Calculated properties

Within RPBE on r2SCAN geometries, the recoil ejection of HfF4 from the surface of fluorinated monoclinic HfO2(-111), with 18.3 F per nm², then modified (O replaced by 2 F: 2.3 per nm²) (outward normal recoil on the HfF4 moiety as a whole, bridging ligands shared with neighbours included, surface coordination 3 Hf-F/2 F-Hf, Hf 1.52 Å down from the highest atom, 1.31 nm² surface cell, 0 K) (remark: not checked against measurements) is found to have an unrelaxed binding energy of HfF4 (cost of removal as a neutral unit, all atoms fixed) of 8.53 eV.